{"compound": "SrNiH6", "space_group": "R-3m", "system": "neutral H vacancy, 32-atom cell", "method": "DFT-r2SCAN", "total magnetic moment per cell [μB]": 1, "maximum spin magnetic moment on a single atom [μB]": 0.480}
{"compound": "NbInO4", "space_group": "P2/c", "system": "Ni_In center, 1 in every 4 substituted", "method": "DFT-HSE06", "total magnetic moment per cell [μB]": 3, "maximum spin magnetic moment on a single atom [μB]": 2.160}
{"compound": "WMoS4", "space_group": "Cm", "system": "Bi substituting for Mo (site 1 of 2), 1 in 6", "method": "SCAN+rVV10", "remark": "doubtful", "total magnetic moment per cell [μB]": 0.327, "maximum spin magnetic moment on a single atom [μB]": 0.127}
{"compound": "2H-NbS2", "space_group": "P63/mmc", "system": "Gd substituting for Nb, 1 in 8", "method": "MS-B86bl", "remark": "doubtful", "total magnetic moment per cell [μB]": 4.351}
{"compound": "Ga3B2P5", "space_group": "R3m", "system": "Zn_Ga center (site 3 of 3), 1 in every 9 substituted", "method": "DFT-PBEsol", "remark": "doubtful", "total magnetic moment per cell [μB]": 0.044, "maximum spin magnetic moment on a single atom [μB]": 0.007}
{"compound": "Ti2BrI5", "space_group": "Amm2", "system": "Se_I center (site 2 of 3), 1 in every 20 substituted", "method": "r2SCAN+D3(BJ)-ATM", "remark": "doubtful: the cells may differ in a second way, such as a distortion that only some of them made, so their differences needn't come from the stated change", "total magnetic moment per cell [μB]": 3, "maximum spin magnetic moment on a single atom [μB]": 0.891}
{"compound": "2H delafossite AlAgO2", "system": "Ru_Ag center, 1 in every 8 substituted", "method": "DFT (LDA)", "remark": "doubtful: the moment doesn't fit the electron count, so bands are partly filled on this k-mesh", "total magnetic moment per cell [μB]": 2.783, "maximum spin magnetic moment on a single atom [μB]": 1.559}
{"compound": "Cs2AsBr5", "space_group": "I4mm", "system": "neutral V_Br center (site 1 of 2), supercell of 32 atoms", "method": "DFT-PBEsol", "total magnetic moment per cell [μB]": 1, "maximum spin magnetic moment on a single atom [μB]": 0.500}
{"compound": "SnCaN2", "space_group": "R-3m", "system": "neutral V_Sn center, supercell of 28 atoms", "method": "DFT-PBEsol", "total magnetic moment per cell [μB]": 3.99, "maximum spin magnetic moment on a single atom [μB]": 0.361}
{"compound": "RhAgGeS4", "space_group": "Imma", "system": "P_S center (next to 1 Ag, 1 Ge and 2 Rh), 1 in every 16 substituted", "method": "DFT-PBEsol", "remark": "doubtful", "total magnetic moment per cell [μB]": 0.444, "maximum spin magnetic moment on a single atom [μB]": 0.070}
{"compound": "CaIrO3-type ZnNaF3", "system": "neutral V_F center (site 1 of 2), supercell of 30 atoms", "method": "mBJ", "remark": "doubtful", "total magnetic moment per cell [μB]": 1}
{"compound": "Ba4Ru3O10", "space_group": "Cmce", "system": "P substituting for O (site 1 of 4), 1 in 20", "method": "DFT-HSE06", "total magnetic moment per cell [μB]": 5, "maximum spin magnetic moment on a single atom [μB]": 1.197}
{"compound": "Ti3Ta3V2C4", "space_group": "P3m1", "system": "Hf substituting for Ta (site 2 of 3), 1 in 12", "method": "DFT-r2SCAN", "remark": "doubtful", "total magnetic moment per cell [μB]": 14.96}
{"compound": "cristobalite-type GeO2", "space_group": "P4_12_12", "system": "P_O center, 1 in every 16 substituted", "method": "DFT-r2SCAN", "total magnetic moment per cell [μB]": 1, "maximum spin magnetic moment on a single atom [μB]": 0.482}
{"compound": "ZnAuCsTe2", "space_group": "Cmme", "system": "Hg_Au center, doped with 12.5% mercury", "method": "AK13", "total magnetic moment per cell [μB]": 1, "maximum spin magnetic moment on a single atom [μB]": 0.195}
{"compound": "WO3", "space_group": "P-42_1m", "system": "Ge_W center, 1 in every 8 substituted", "method": "DFT-r2SCAN", "total magnetic moment per cell [μB]": 2, "maximum spin magnetic moment on a single atom [μB]": 0.822}
{"compound": "Ni5Ba6O15", "space_group": "R32", "system": "Al_Ni center (site 3 of 3), 1 in every 5 substituted", "method": "vdW-DF", "total magnetic moment per cell [μB]": 3, "maximum spin magnetic moment on a single atom [μB]": 1.722}
{"compound": "LaEuI4", "space_group": "C2/c", "system": "S_I center (site 2 of 2), 1 in every 16 substituted", "method": "DFT-HSE06", "total magnetic moment per cell [μB]": 27.67, "maximum spin magnetic moment on a single atom [μB]": 6.987}
{"compound": "SiO2", "space_group": "R-3", "system": "Ga substituting for Si, 1 in 12", "method": "mBEEF", "total magnetic moment per cell [μB]": 1, "maximum spin magnetic moment on a single atom [μB]": 0.445}
{"compound": "Cd2Si2PAs3", "space_group": "C2", "system": "Ge substituting for P, 1 in 4", "method": "DFT-r2SCAN", "total magnetic moment per cell [μB]": 1, "maximum spin magnetic moment on a single atom [μB]": 0.205}
{"compound": "Se2S", "space_group": "P2_1", "system": "Sb_Se center (site 2 of 2), 1 in every 24 substituted", "method": "r2SCAN+rVV10", "total magnetic moment per cell [μB]": 1, "maximum spin magnetic moment on a single atom [μB]": 0.288}
{"compound": "Fe2SrOSe2", "space_group": "Pmmn", "system": "Ba_Sr center, 1 in every 4 substituted", "method": "r2SCAN+rVV10", "remark": "not the ground state", "total magnetic moment per cell [μB]": 32, "maximum spin magnetic moment on a single atom [μB]": 3.366}
{"compound": "HfKO3", "space_group": "C2/m", "system": "neutral V_K center, supercell of 40 atoms", "method": "rev-vdW-DF2", "total magnetic moment per cell [μB]": 0.998, "maximum spin magnetic moment on a single atom [μB]": 0.180}
{"compound": "A-type Y2O3", "space_group": "P-3m1", "system": "Ti substituting for Y, 1 in 18", "method": "r2SCAN+D3(BJ)", "total magnetic moment per cell [μB]": 1, "maximum spin magnetic moment on a single atom [μB]": 0.746}